DFT results

formula, space group, measured, theory, ρ_calc [g/cm^3], energy relative to the most stable decomposition products [meV atom⁻¹], cohesive energy (E_coh) [eV/atom], electronic DOS g(EF) [per eV per atom]
orthorhombic triiron boride, Pnma, "Fe3B (tetragonal, I-4): density = 7.3 g/cm³ (theoretical density)", r2SCAN meta-GGA, 7.45, 21, 5.21, 0.43
Ce3CoC4, Immm, -, r2SCAN meta-GGA, 7.55, 155, 6.07, 0.85